Task: estimate the r2SCAN result for interstitial Fe in beta-Si3N4 (P63/m) (net spin 2 μB at charge 0 and 3 μB at charge -1, in a metastable form at charge 0) (remark: a lower electronic state was found; this method missed its lab check).
Answer: acceptor ionization energy (0/−1) 2.17 eV and charge-state transition level (0/−1) under the CBM 2.82 eV

Task: estimate the HSE06-D3//r2SCAN+rVV10 result for Hf(NEt2)4 adsorbed on hydroxylated monoclinic HfO2(-111), with 2.3 terminal OH and 2.3 bridging OH per nm² (undissociated, 0.57 molecules/nm²) (remark: not checked against measurements; at best metastable, as a reacted form is lower in r2SCAN+rVV10).
Answer: binding energy to the surface (negative if bound) -1.92 eV